Mn2GeS4 in #121 by r2SCAN meta-GGA (remark: doubtful: it relaxed to a cell whose proportions differ from the given one's by over 8%) → bulk elastic modulus 36 GPa